Calculated properties

We ran r2SCAN on a N_O center in NbHfSrBaO₆ (No. 216) (substituted fraction x = 1/24) and found that its energy of substitution is 2.55 eV. When Cl substituting for Br in PdSe6Br2 (P-1) (1 in 6) is calculated with TM (remark: doubtful: it includes the strain energy of another functional's geometry), the energy of substitution is -0.09 eV.